r2SCAN meta-GGA predicts that the complex of two titanium atoms replacing two cobalt atoms in cubic Co [Fm-3m, cubic] (108-site supercell, 4.29 Å apart on lattice sites 4.30 Å apart, 2 shared host neighbours, parallel moments) has a local magnetic moment on Ti of 0.72 Bohr magnetons.